Relaxed structures from a DFT study of the reaction O-Si(SiCl3)Cl2* + Me2NNH2 → O-Si(SiCl3)Cl(NHNMe2)* + HCl (co-reactant's ligand exchange; following O-H* + Si2Cl6 → O-Si(SiCl3)Cl2* + HCl; the grafted Si is bonded to one O of the surface; SiCl3 = trichlorosilyl) on α-cristobalite SiO2(101) with 4.9 single silanols per nm²

They can include metastable forms, forms that only their symmetry keeps from distorting, and reference structures, such as a clean host or a free molecule. Many lattices were held, and may come from another functional. Learned potentials proposed many of the starting structures, and made any amorphous part.

A slab (2 C, 5 Cl, 23 H, 2 N, 64 O and 34 Si atoms), relaxed in r2SCAN+rVV10 with the first 40 atoms held:
130
Lattice="12.8567 0 0 -2.0524 12.6918 0 0 0 25" pbc="T T F"
H 7.08 2.814 6
H 3.353 5.987 6
H -0.375 9.16 6
H 8.755 12.333 6
H 1.73 0.184 6.474
H 10.859 3.357 6.474
H 7.132 6.53 6.474
H 3.405 9.703 6.474
O 5.86 1.102 7.332
O 2.133 4.275 7.332
O 11.262 7.448 7.332
O 7.535 10.621 7.332
Si 6.589 2.542 7.355
Si 2.862 5.715 7.355
Si -0.866 8.888 7.355
Si 8.264 12.061 7.355
Si 2.254 0.294 7.843
O 9.266 0.518 7.774
Si 11.383 3.467 7.843
O 5.539 3.691 7.774
Si 7.656 6.64 7.843
O 1.812 6.864 7.774
Si 3.929 9.813 7.843
O 10.942 10.037 7.774
O 0 2.816 7.898
O 9.129 5.989 7.898
O 5.402 9.162 7.898
O 1.675 12.335 7.898
Si 5.232 0.017 8.345
O 2.383 1.84 8.29
Si 1.505 3.19 8.345
O 11.512 5.013 8.29
Si 10.634 6.363 8.345
O 7.785 8.186 8.29
Si 6.907 9.536 8.345
O 4.058 11.358 8.29
O 7.806 2.577 8.414
O 4.078 5.75 8.414
O 0.351 8.923 8.414
O 9.48 12.096 8.414
Si 9.106 1.722 8.846
Si 5.381 4.893 8.848
Si 1.647 8.065 8.849
O 10.409 2.674 8.866
O 6.678 5.855 8.864
O 2.954 9.017 8.869
Si 10.777 11.236 8.853
O -0.772 12.187 8.867
O 5.222 0.622 9.848
O 1.559 3.82 9.828
O 10.693 7.015 9.817
O 6.926 10.17 9.833
O 8.889 1.156 10.341
O 5.222 4.301 10.339
O 1.432 7.482 10.342
O 10.55 10.644 10.338
O 0.146 2.133 11.248
O 9.254 5.319 11.19
Si 4.608 0.41 11.33
Si 0.927 3.548 11.286
Si 10.032 6.737 11.254
O 5.452 8.541 11.263
Si 6.29 9.929 11.291
O 1.768 11.683 11.359
O -0.113 4.749 11.604
O 8.999 7.928 11.593
O 3.616 1.619 11.714
O 5.302 11.148 11.673
Si 9.466 1.365 11.839
Si 5.727 4.53 11.86
Si 1.935 7.655 11.866
Si 11.066 10.826 11.863
O 10.918 0.696 11.975
O -0.321 10.168 12.015
O 7.2 3.915 12.103
O 3.41 7.019 12.055
O 9.606 2.925 12.232
O 5.856 6.112 12.193
O -1.636 12.382 12.248
Si 8.748 4.288 12.341
Si 4.941 7.427 12.319
O 2.082 9.214 12.279
O 5.818 0.427 12.41
Si 12.447 1.077 12.354
O 2.078 3.592 12.415
O 11.185 6.735 12.39
O 7.447 9.889 12.416
Si 1.195 10.571 12.387
O 8.433 0.621 12.837
Si 3.423 2.781 12.848
O 4.676 3.809 12.83
Si -0.355 5.862 12.751
O 0.91 6.876 12.847
Si 8.778 9.031 12.76
O 10.038 10.04 12.836
Si 5.117 12.326 12.761
O -0.268 1.759 13.812
O 8.974 4.994 13.797
O 5.04 8.042 13.842
O 1.396 11.054 13.923
H 9.875 4.931 14.149
O -0.689 5.139 14.172
H 8.753 7.359 14.242
H 5.934 8.165 14.197
O 8.463 8.277 14.167
O 4.956 11.666 14.237
O 3.351 2.233 14.345
H -0.338 4.247 14.302
H 0.726 11.647 14.405
H 0.246 1.226 14.469
H 2.729 1.535 14.656
H 3.767 9.076 14.753
H 2.565 10.276 14.786
N 3.36 9.835 15.338
Cl 1.596 0.008 15.465
H 2.045 7.554 15.679
Si 4.719 11.005 15.667
H 0.806 9.62 16.237
Cl 6.281 9.842 16.243
H 3.734 7.394 16.256
C 2.758 7.832 16.472
N 2.887 9.28 16.618
Cl 4.824 1.061 16.874
C 1.602 9.904 16.939
H 1.69 10.993 16.935
Si 4.341 12.58 17.34
Cl 8.115 0.972 17.352
H 2.402 7.434 17.422
H 1.33 9.588 17.946
Cl 4.076 11.7 19.15

A slab (2 C, 5 Cl, 23 H, 2 N, 64 O and 34 Si atoms), relaxed in r2SCAN+rVV10 with the first 40 atoms held:
130
Lattice="12.8567 0 0 -2.0524 12.6918 0 0 0 25" pbc="T T F"
H 7.08 2.814 6
H 3.353 5.987 6
H -0.375 9.16 6
H 8.755 12.333 6
H 1.73 0.184 6.474
H 10.859 3.357 6.474
H 7.132 6.53 6.474
H 3.405 9.703 6.474
O 5.86 1.102 7.332
O 2.133 4.275 7.332
O 11.262 7.448 7.332
O 7.535 10.621 7.332
Si 6.589 2.542 7.355
Si 2.862 5.715 7.355
Si -0.866 8.888 7.355
Si 8.264 12.061 7.355
Si 2.254 0.294 7.843
O 9.266 0.518 7.774
Si 11.383 3.467 7.843
O 5.539 3.691 7.774
Si 7.656 6.64 7.843
O 1.812 6.864 7.774
Si 3.929 9.813 7.843
O 10.942 10.037 7.774
O 0 2.816 7.898
O 9.129 5.989 7.898
O 5.402 9.162 7.898
O 1.675 12.335 7.898
Si 5.232 0.017 8.345
O 2.383 1.84 8.29
Si 1.505 3.19 8.345
O 11.512 5.013 8.29
Si 10.634 6.363 8.345
O 7.785 8.186 8.29
Si 6.907 9.536 8.345
O 4.058 11.358 8.29
O 7.806 2.577 8.414
O 4.078 5.75 8.414
O 0.351 8.923 8.414
O 9.48 12.096 8.414
Si 9.104 1.722 8.846
Si 5.381 4.893 8.849
O 10.411 2.671 8.867
O 6.679 5.853 8.865
Si 1.648 8.065 8.851
O 2.953 9.019 8.869
Si 10.778 11.238 8.851
O -0.772 12.19 8.869
O 5.214 0.619 9.848
O 1.564 3.821 9.829
O 10.691 7.013 9.817
O 6.933 10.167 9.833
O 8.877 1.156 10.338
O 5.218 4.298 10.339
O 1.431 7.493 10.348
O 10.563 10.656 10.343
O 0.145 2.13 11.234
O 9.262 5.311 11.199
Si 4.621 0.405 11.334
Si 0.927 3.548 11.284
Si 10.031 6.735 11.256
O 5.468 8.528 11.262
Si 6.291 9.923 11.291
O 1.789 11.672 11.394
O -0.116 4.739 11.612
O 9.001 7.927 11.595
O 3.607 1.601 11.713
O 5.302 11.146 11.654
Si 9.45 1.352 11.838
Si 5.73 4.526 11.86
Si 1.948 7.641 11.873
Si 11.067 10.829 11.871
O 10.91 0.683 11.953
O 3.423 7.012 12.036
O -0.315 10.188 12.044
O 7.202 3.904 12.096
O 9.602 2.91 12.239
O 5.858 6.102 12.2
Si 12.431 1.077 12.323
Si 8.748 4.278 12.345
Si 4.953 7.428 12.335
O 2.077 9.198 12.313
O -1.64 12.387 12.278
O 5.836 0.443 12.398
O 2.072 3.571 12.422
O 11.193 6.742 12.384
O 7.453 9.89 12.414
Si 1.208 10.556 12.406
O 8.438 0.595 12.841
Si 3.427 2.77 12.835
O 4.679 3.791 12.827
Si -0.357 5.862 12.752
O 0.922 6.855 12.847
Si 8.778 9.028 12.765
O 10.038 10.044 12.838
Si 5.113 12.304 12.768
O -0.288 1.793 13.778
O 8.964 4.981 13.802
O 5.023 8.037 13.843
O 1.317 11.108 13.95
H 9.863 4.923 14.16
O -0.714 5.144 14.17
H 8.739 7.345 14.234
H 5.892 8.214 14.231
O 8.496 8.278 14.175
O 4.908 11.631 14.213
O 3.356 2.205 14.339
H -0.341 4.265 14.319
H 0.072 1.222 14.476
H 2.699 1.553 14.616
H 2.027 10.704 14.561
H 0.301 11.794 14.709
H 3.381 9.133 14.802
N 3.252 9.919 15.45
Cl -0.62 12.456 15.528
Si 4.636 10.955 15.644
H 0.901 8.894 16.164
Cl 6.345 9.95 16.194
H 2.914 7.398 16.256
N 2.863 9.461 16.773
H 1.081 10.563 16.784
Cl 7.533 1.427 16.863
H 4.431 8.073 16.91
C 1.413 9.532 16.903
C 3.345 8.102 16.989
Cl 4.385 0.493 17.291
Si 4.261 12.539 17.302
H 1.141 9.198 17.906
H 3.055 7.786 17.992
Cl 4.731 11.853 19.158

A slab (2 C, 5 Cl, 23 H, 2 N, 64 O and 34 Si atoms), relaxed in r2SCAN+rVV10 with the first 40 atoms held:
130
Lattice="12.8567 0 0 -2.0524 12.6918 0 0 0 25" pbc="T T F"
H 7.08 2.814 6
H 3.353 5.987 6
H -0.375 9.16 6
H 8.755 12.333 6
H 1.73 0.184 6.474
H 10.859 3.357 6.474
H 7.132 6.53 6.474
H 3.405 9.703 6.474
O 5.86 1.102 7.332
O 2.133 4.275 7.332
O 11.262 7.448 7.332
O 7.535 10.621 7.332
Si 6.589 2.542 7.355
Si 2.862 5.715 7.355
Si -0.866 8.888 7.355
Si 8.264 12.061 7.355
Si 2.254 0.294 7.843
O 9.266 0.518 7.774
Si 11.383 3.467 7.843
O 5.539 3.691 7.774
Si 7.656 6.64 7.843
O 1.812 6.864 7.774
Si 3.929 9.813 7.843
O 10.942 10.037 7.774
O 0 2.816 7.898
O 9.129 5.989 7.898
O 5.402 9.162 7.898
O 1.675 12.335 7.898
Si 5.232 0.017 8.345
O 2.383 1.84 8.29
Si 1.505 3.19 8.345
O 11.512 5.013 8.29
Si 10.634 6.363 8.345
O 7.785 8.186 8.29
Si 6.907 9.536 8.345
O 4.058 11.358 8.29
O 7.806 2.577 8.414
O 4.078 5.75 8.414
O 0.351 8.923 8.414
O 9.48 12.096 8.414
Si 9.109 1.723 8.845
O 10.41 2.678 8.866
Si 5.377 4.892 8.856
O 6.68 5.848 8.865
Si 1.65 8.063 8.856
O 2.954 9.019 8.866
Si 10.777 11.238 8.854
O -0.773 12.19 8.867
O 5.27 0.637 9.836
O 1.542 3.837 9.82
O 10.664 7.012 9.819
O 6.9 10.154 9.84
O 8.932 1.15 10.345
O 1.452 7.473 10.344
O 5.184 4.317 10.356
O 10.539 10.682 10.352
O 0.145 2.099 11.197
O 9.13 5.364 11.174
Si 9.958 6.756 11.24
Si 4.594 0.393 11.278
Si 0.871 3.549 11.251
O 5.452 8.525 11.323
Si 6.259 9.928 11.302
O 1.732 11.688 11.253
O 3.592 1.62 11.594
O -0.209 4.705 11.58
O 8.958 7.973 11.579
O 5.264 11.154 11.655
Si 9.43 1.412 11.861
Si 5.647 4.525 11.896
Si 1.899 7.676 11.893
Si 11.058 10.845 11.878
O -0.331 10.211 12.028
O 10.89 0.793 12.129
O 7.12 3.912 12.147
O 3.368 7.049 12.137
O 9.539 2.983 12.212
O 2.029 9.244 12.241
Si 8.662 4.332 12.338
O 5.761 6.09 12.278
O -1.679 12.399 12.313
O 5.753 0.41 12.417
Si 12.449 1.116 12.37
O 2.02 3.596 12.391
O 11.099 6.706 12.386
Si 4.901 7.452 12.414
O 7.436 9.952 12.412
Si 1.199 10.627 12.371
Si 3.339 2.727 12.75
Si -0.427 5.844 12.713
O 8.365 0.656 12.816
O 4.601 3.736 12.849
O 0.83 6.846 12.781
Si 8.747 9.067 12.757
O 10.031 10.048 12.846
Si 5.07 12.32 12.751
O -0.169 1.866 13.803
O 8.905 5.045 13.789
O 1.39 11.308 13.819
O 5.031 8.076 13.913
H 0.737 1.813 14.146
H 9.819 5.018 14.111
O -0.745 5.118 14.143
O 2.986 1.983 14.155
H -0.477 4.192 14.226
H 8.659 7.381 14.228
H 5.922 8.271 14.235
O 8.427 8.317 14.164
O 4.97 11.654 14.233
H 3.35 1.097 14.294
H 1.797 10.69 14.524
H -0.07 9.329 14.957
H 3.408 9.324 15.043
N 1.735 8.288 15.184
Cl 8.842 11.935 15.244
H -0.217 7.598 15.331
N 2.478 9.485 15.432
C 0.346 8.508 15.544
Cl 9.442 2.238 15.586
H 1.733 6.258 15.643
H 3.338 7.018 15.603
Si 5.347 11.909 15.778
C 2.298 7.156 15.903
Si 9.429 0.294 16.183
H 2.6 9.63 16.443
H 0.224 8.743 16.618
Cl 5.874 0.233 16.672
Cl 5.562 10.085 16.682
H 2.254 7.298 17
Cl 9.748 0.239 18.194

A slab (2 C, 5 Cl, 23 H, 2 N, 64 O and 34 Si atoms), relaxed in r2SCAN+rVV10 with the first 40 atoms held:
130
Lattice="12.8567 0 0 -2.0524 12.6918 0 0 0 25" pbc="T T F"
H 7.08 2.814 6
H 3.353 5.987 6
H -0.375 9.16 6
H 8.755 12.333 6
H 1.73 0.184 6.474
H 10.859 3.357 6.474
H 7.132 6.53 6.474
H 3.405 9.703 6.474
O 5.86 1.102 7.332
O 2.133 4.275 7.332
O 11.262 7.448 7.332
O 7.535 10.621 7.332
Si 6.589 2.542 7.355
Si 2.862 5.715 7.355
Si -0.866 8.888 7.355
Si 8.264 12.061 7.355
Si 2.254 0.294 7.843
O 9.266 0.518 7.774
Si 11.383 3.467 7.843
O 5.539 3.691 7.774
Si 7.656 6.64 7.843
O 1.812 6.864 7.774
Si 3.929 9.813 7.843
O 10.942 10.037 7.774
O 0 2.816 7.898
O 9.129 5.989 7.898
O 5.402 9.162 7.898
O 1.675 12.335 7.898
Si 5.232 0.017 8.345
O 2.383 1.84 8.29
Si 1.505 3.19 8.345
O 11.512 5.013 8.29
Si 10.634 6.363 8.345
O 7.785 8.186 8.29
Si 6.907 9.536 8.345
O 4.058 11.358 8.29
O 7.806 2.577 8.414
O 4.078 5.75 8.414
O 0.351 8.923 8.414
O 9.48 12.096 8.414
Si 9.111 1.725 8.842
O 10.41 2.681 8.864
Si 5.377 4.893 8.854
O 6.679 5.848 8.865
Si 1.651 8.063 8.857
O 2.954 9.02 8.865
Si 10.777 11.237 8.855
O -0.774 12.19 8.866
O 5.26 0.627 9.844
O 1.532 3.832 9.823
O 10.659 7.01 9.822
O 6.908 10.157 9.836
O 8.946 1.156 10.341
O 1.461 7.468 10.343
O 10.536 10.674 10.35
O 5.183 4.314 10.351
O 0.111 2.12 11.219
O 9.121 5.378 11.19
Si 9.953 6.767 11.245
Si 4.568 0.39 11.284
Si 0.854 3.56 11.255
O 5.435 8.538 11.306
Si 6.248 9.937 11.289
O 1.678 11.703 11.25
O 3.592 1.638 11.601
O -0.212 4.73 11.579
O 8.956 7.989 11.579
O 5.256 11.172 11.616
Si 9.42 1.424 11.863
Si 5.644 4.535 11.889
Si 1.901 7.688 11.892
Si 11.043 10.847 11.88
O -0.354 10.2 12.048
O 7.114 3.916 12.148
O 10.869 0.789 12.16
O 9.539 2.993 12.223
O 3.369 7.064 12.153
O 2.024 9.26 12.221
Si 8.655 4.338 12.348
O 5.766 6.102 12.254
O -1.685 12.406 12.289
O 5.712 0.37 12.44
Si 12.432 1.115 12.381
O 2.005 3.604 12.392
O 11.092 6.723 12.393
Si 4.906 7.463 12.406
O 7.412 9.96 12.411
Si 1.177 10.631 12.373
Si -0.43 5.865 12.717
Si 5.059 12.319 12.732
O 8.313 0.698 12.783
Si 3.332 2.748 12.752
O 4.59 3.763 12.845
O 0.826 6.869 12.783
Si 8.728 9.082 12.755
O 10 10.074 12.852
O -0.179 1.83 13.829
O 8.883 5.042 13.806
O 1.38 11.298 13.823
O 5.074 8.084 13.904
O -0.738 5.141 14.149
H 0.734 1.79 14.157
O 2.974 2.025 14.166
H -0.442 4.226 14.243
H 9.786 4.99 14.152
H 8.658 7.402 14.237
H 5.977 8.245 14.21
O 8.391 8.327 14.158
O 5.034 11.625 14.211
H 3.408 1.188 14.375
H 1.821 10.686 14.514
H -0.008 9.316 14.962
H 3.467 9.357 15.011
N 1.808 8.295 15.182
Cl 6.649 2.544 15.4
H -0.136 7.59 15.37
N 2.539 9.503 15.409
Cl 7.708 12.336 15.49
H 3.427 7.047 15.605
C 0.423 8.509 15.558
Si 5.731 11.892 15.646
H 1.831 6.271 15.667
C 2.388 7.179 15.911
H 2.67 9.663 16.416
Si 6.597 0.934 16.642
H 0.316 8.764 16.629
Cl 4.656 0.311 16.828
Cl 5.56 10.196 16.771
H 2.351 7.333 17.007
Cl 7.315 1.44 18.474

A slab (2 C, 5 Cl, 23 H, 2 N, 64 O and 34 Si atoms), relaxed in r2SCAN+rVV10 with the first 40 atoms held:
130
Lattice="12.8567 0 0 -2.0524 12.6918 0 0 0 25" pbc="T T F"
H 7.08 2.814 6
H 3.353 5.987 6
H -0.375 9.16 6
H 8.755 12.333 6
H 1.73 0.184 6.474
H 10.859 3.357 6.474
H 7.132 6.53 6.474
H 3.405 9.703 6.474
O 5.86 1.102 7.332
O 2.133 4.275 7.332
O 11.262 7.448 7.332
O 7.535 10.621 7.332
Si 6.589 2.542 7.355
Si 2.862 5.715 7.355
Si -0.866 8.888 7.355
Si 8.264 12.061 7.355
Si 2.254 0.294 7.843
O 9.266 0.518 7.774
Si 11.383 3.467 7.843
O 5.539 3.691 7.774
Si 7.656 6.64 7.843
O 1.812 6.864 7.774
Si 3.929 9.813 7.843
O 10.942 10.037 7.774
O 0 2.816 7.898
O 9.129 5.989 7.898
O 5.402 9.162 7.898
O 1.675 12.335 7.898
Si 5.232 0.017 8.345
O 2.383 1.84 8.29
Si 1.505 3.19 8.345
O 11.512 5.013 8.29
Si 10.634 6.363 8.345
O 7.785 8.186 8.29
Si 6.907 9.536 8.345
O 4.058 11.358 8.29
O 7.806 2.577 8.414
O 4.078 5.75 8.414
O 0.351 8.923 8.414
O 9.48 12.096 8.414
Si 9.109 1.723 8.848
O 10.41 2.678 8.866
Si 5.377 4.89 8.857
O 6.68 5.847 8.866
Si 1.649 8.067 8.857
O 2.957 9.016 8.867
Si 10.777 11.238 8.851
O -0.773 12.189 8.868
O 5.277 0.648 9.826
O 1.541 3.831 9.824
O 10.669 7.012 9.819
O 6.912 10.147 9.842
O 10.53 10.676 10.345
O 8.938 1.155 10.351
O 5.186 4.306 10.354
O 1.429 7.521 10.364
O 0.128 2.118 11.219
O 9.18 5.348 11.197
O 1.795 11.634 11.222
Si 4.604 0.371 11.262
Si 0.885 3.55 11.265
Si 9.987 6.752 11.251
O 5.494 8.5 11.335
Si 6.283 9.912 11.309
O 3.568 1.568 11.58
O -0.161 4.733 11.608
O 8.977 7.96 11.596
O 5.277 11.134 11.649
Si 9.434 1.394 11.874
Si 5.654 4.496 11.895
Si 1.909 7.693 11.903
Si 11.068 10.845 11.862
O -0.318 10.206 11.986
O 10.894 0.77 12.136
O 7.14 3.906 12.13
O 3.379 7.063 12.089
O 9.547 2.961 12.246
O 5.748 6.057 12.291
O -1.659 12.4 12.289
O 5.768 0.416 12.39
Si 12.451 1.106 12.377
O 2.043 3.569 12.395
Si 8.679 4.318 12.351
O 11.143 6.736 12.384
Si 4.911 7.435 12.42
O 2.009 9.238 12.37
O 7.461 9.943 12.417
Si 1.198 10.644 12.369
Si 3.351 2.676 12.744
Si -0.396 5.866 12.742
Si 5.067 12.303 12.737
O 8.37 0.628 12.821
O 4.626 3.669 12.836
O 0.873 6.861 12.837
Si 8.775 9.064 12.767
O 10.052 10.057 12.848
O -0.166 1.816 13.828
O 8.905 5.036 13.803
O 1.324 11.448 13.759
O 4.999 8.039 13.922
O 3.006 1.909 14.14
H 9.816 5.005 14.136
H 3.29 0.982 14.195
H 0.748 1.779 14.153
O -0.753 5.149 14.164
H 8.654 7.368 14.215
O 8.503 8.322 14.188
O 4.909 11.629 14.207
H -0.438 4.245 14.29
H 5.867 8.261 14.277
H -0.451 8.943 14.415
H 1.316 10.916 14.64
H -1.021 11.17 15.319
Cl 8.543 11.882 15.316
H 0.235 7.725 15.529
C -0.446 8.577 15.456
Cl 9.187 2.179 15.738
H 11.404 8.235 15.704
Si 5.024 11.946 15.777
H 1.874 9.26 16.01
N 1.27 10.081 16.027
Si 9.138 0.222 16.296
C -0.966 10.739 16.333
Cl 5.564 0.498 16.36
N -0.061 9.601 16.415
H 10.895 10.404 16.627
Cl 4.844 10.182 16.786
H 1.607 10.634 16.815
H -0.646 11.518 17.031
Cl 9.469 0.105 18.302

A slab (2 C, 5 Cl, 23 H, 2 N, 64 O and 34 Si atoms), relaxed in r2SCAN+rVV10 with the first 40 atoms held:
130
Lattice="12.8567 0 0 -2.0524 12.6918 0 0 0 25" pbc="T T F"
H 7.08 2.814 6
H 3.353 5.987 6
H -0.375 9.16 6
H 8.755 12.333 6
H 1.73 0.184 6.474
H 10.859 3.357 6.474
H 7.132 6.53 6.474
H 3.405 9.703 6.474
O 5.86 1.102 7.332
O 2.133 4.275 7.332
O 11.262 7.448 7.332
O 7.535 10.621 7.332
Si 6.589 2.542 7.355
Si 2.862 5.715 7.355
Si -0.866 8.888 7.355
Si 8.264 12.061 7.355
Si 2.254 0.294 7.843
O 9.266 0.518 7.774
Si 11.383 3.467 7.843
O 5.539 3.691 7.774
Si 7.656 6.64 7.843
O 1.812 6.864 7.774
Si 3.929 9.813 7.843
O 10.942 10.037 7.774
O 0 2.816 7.898
O 9.129 5.989 7.898
O 5.402 9.162 7.898
O 1.675 12.335 7.898
Si 5.232 0.017 8.345
O 2.383 1.84 8.29
Si 1.505 3.19 8.345
O 11.512 5.013 8.29
Si 10.634 6.363 8.345
O 7.785 8.186 8.29
Si 6.907 9.536 8.345
O 4.058 11.358 8.29
O 7.806 2.577 8.414
O 4.078 5.75 8.414
O 0.351 8.923 8.414
O 9.48 12.096 8.414
Si 9.109 1.723 8.846
O 10.41 2.678 8.866
Si 5.377 4.892 8.856
O 6.68 5.848 8.866
Si 1.65 8.064 8.855
O 2.955 9.019 8.867
Si 10.778 11.238 8.854
O -0.773 12.19 8.867
O 5.272 0.639 9.834
O 1.542 3.837 9.821
O 10.666 7.014 9.819
O 6.9 10.151 9.841
O 8.933 1.149 10.345
O 1.447 7.476 10.343
O 5.185 4.32 10.358
O 10.544 10.679 10.352
O 0.141 2.105 11.203
O 9.135 5.366 11.175
Si 9.961 6.759 11.24
O 1.734 11.687 11.248
Si 4.594 0.392 11.276
Si 0.872 3.551 11.255
O 5.455 8.526 11.334
Si 6.263 9.928 11.305
O 3.591 1.619 11.591
O -0.201 4.712 11.587
O 8.961 7.975 11.579
O 5.267 11.155 11.653
Si 9.431 1.412 11.862
Si 5.647 4.526 11.899
Si 1.898 7.683 11.889
Si 11.062 10.845 11.878
O -0.326 10.211 12.033
O 10.89 0.792 12.131
O 7.122 3.916 12.146
O 3.365 7.049 12.131
O 9.54 2.983 12.21
O 2.037 9.249 12.242
Si 8.664 4.333 12.338
O 5.757 6.09 12.286
O -1.675 12.401 12.308
O 5.754 0.41 12.415
Si 12.449 1.115 12.372
O 2.023 3.594 12.393
O 11.103 6.712 12.386
Si 4.896 7.451 12.419
O 7.441 9.955 12.414
Si 1.203 10.631 12.372
Si 3.342 2.723 12.75
Si -0.423 5.852 12.717
Si 5.07 12.321 12.749
O 8.365 0.658 12.816
O 4.604 3.732 12.849
O 0.833 6.856 12.786
Si 8.751 9.069 12.758
O 10.034 10.05 12.847
O -0.169 1.857 13.808
O 8.908 5.045 13.789
O 1.395 11.329 13.812
O 5.004 8.069 13.923
H 9.822 5.021 14.111
O -0.741 5.133 14.15
H 0.738 1.804 14.151
O 2.993 1.974 14.154
H -0.467 4.21 14.24
H 8.661 7.381 14.226
O 8.436 8.319 14.166
O 4.967 11.653 14.231
H 3.351 1.084 14.282
H 5.888 8.271 14.258
H 1.784 10.728 14.54
H 3.325 9.308 15.084
H -0.145 9.567 15.112
N 1.581 8.386 15.203
Cl 8.824 11.92 15.243
H -0.413 7.827 15.35
H 3.11 6.992 15.491
N 2.408 9.521 15.478
Cl 9.445 2.237 15.576
H 1.458 6.341 15.569
C 0.222 8.673 15.62
C 2.094 7.186 15.842
Si 5.325 11.93 15.776
Si 9.419 0.294 16.178
H 2.541 9.635 16.492
Cl 5.863 0.303 16.632
H 0.142 8.827 16.713
Cl 5.489 10.118 16.714
H 2.107 7.278 16.945
Cl 9.74 0.246 18.19

A slab (2 C, 4 Cl, 22 H, 2 N, 64 O and 34 Si atoms), relaxed in r2SCAN+rVV10 with the first 40 atoms held:
128
Lattice="12.8567 0 0 -2.0524 12.6918 0 0 0 25" pbc="T T F"
H 7.08 2.814 6
H 3.353 5.987 6
H -0.375 9.16 6
H 8.755 12.333 6
H 1.73 0.184 6.474
H 10.859 3.357 6.474
H 7.132 6.53 6.474
H 3.405 9.703 6.474
O 5.86 1.102 7.332
O 2.133 4.275 7.332
O 11.262 7.448 7.332
O 7.535 10.621 7.332
Si 6.589 2.542 7.355
Si 2.862 5.715 7.355
Si -0.866 8.888 7.355
Si 8.264 12.061 7.355
Si 2.254 0.294 7.843
O 9.266 0.518 7.774
Si 11.383 3.467 7.843
O 5.539 3.691 7.774
Si 7.656 6.64 7.843
O 1.812 6.864 7.774
Si 3.929 9.813 7.843
O 10.942 10.037 7.774
O 0 2.816 7.898
O 9.129 5.989 7.898
O 5.402 9.162 7.898
O 1.675 12.335 7.898
Si 5.232 0.017 8.345
O 2.383 1.84 8.29
Si 1.505 3.19 8.345
O 11.512 5.013 8.29
Si 10.634 6.363 8.345
O 7.785 8.186 8.29
Si 6.907 9.536 8.345
O 4.058 11.358 8.29
O 7.806 2.577 8.414
O 4.078 5.75 8.414
O 0.351 8.923 8.414
O 9.48 12.096 8.414
Si 9.109 1.722 8.851
O 10.409 2.678 8.865
Si 5.378 4.891 8.853
O 6.679 5.849 8.866
Si 1.65 8.066 8.853
O 2.955 9.019 8.868
Si 10.777 11.238 8.853
O -0.773 12.19 8.867
O 5.237 0.64 9.837
O 1.532 3.848 9.814
O 10.668 7.014 9.819
O 6.924 10.163 9.83
O 5.193 4.301 10.347
O 10.544 10.667 10.345
O 8.941 1.157 10.355
O 1.45 7.49 10.351
O 0.128 2.145 11.227
O 9.186 5.362 11.213
Si 4.587 0.403 11.296
Si 0.871 3.585 11.255
Si 9.986 6.77 11.255
O 5.455 8.549 11.297
Si 6.267 9.952 11.285
O 1.739 11.686 11.284
O 3.585 1.622 11.648
O -0.174 4.77 11.591
O 8.973 7.98 11.588
O 5.278 11.19 11.596
Si 9.436 1.396 11.88
Si 5.678 4.525 11.877
Si 1.924 7.683 11.886
Si 11.061 10.85 11.87
O -0.329 10.204 12.026
O 10.901 0.776 12.139
O 7.151 3.916 12.129
O 3.396 7.063 12.119
O 9.555 2.964 12.247
O 5.796 6.098 12.22
O 2.045 9.241 12.297
O -1.652 12.411 12.264
O 5.765 0.427 12.411
Si 12.458 1.117 12.375
O 2.041 3.643 12.368
Si 8.692 4.322 12.36
O 11.141 6.766 12.389
Si 4.938 7.455 12.38
O 7.434 9.962 12.403
Si 1.191 10.619 12.385
Si -0.399 5.892 12.739
Si 5.072 12.313 12.741
O 8.371 0.64 12.83
Si 3.348 2.775 12.764
O 4.634 3.754 12.844
O 0.876 6.886 12.833
Si 8.747 9.085 12.755
O 10.024 10.075 12.845
O -0.153 1.816 13.828
O 8.909 5.022 13.819
O 5.09 8.055 13.887
O 1.344 11.278 13.851
H 0.762 1.787 14.153
O 2.926 2.14 14.199
H 9.811 4.969 14.171
O -0.743 5.166 14.158
H 5.989 8.213 14.211
O 8.406 8.34 14.161
O 4.917 11.565 14.158
H -0.39 4.278 14.296
H 8.708 7.429 14.263
H 1.95 10.813 14.479
H 3.461 1.454 14.614
H 3.408 9.156 14.82
N 3.235 9.935 15.466
Si 4.487 11.104 15.636
Cl 6.328 1.919 15.795
H 1.003 8.592 15.882
H 3.128 7.443 16.384
H 0.819 10.297 16.381
C 1.278 9.344 16.642
Cl 6.179 10.427 16.576
N 2.725 9.501 16.742
Si 5.735 0.253 16.831
Cl 3.686 0.306 16.895
C 3.347 8.235 17.121
H 4.428 8.358 17.195
H 0.894 9.021 17.611
H 2.957 7.929 18.094
Cl 6.438 0.363 18.735
